How well do first-principles methods describe Yb2C3 (I-43d)?

Density. Measurements give 9.65 g/cm³ (Pu2C3 type, X-ray density; prepared at 70 kbar, 1300 C, X-ray diffraction). Calculations give 9.36 g/cm³ with DFT-r2SCAN.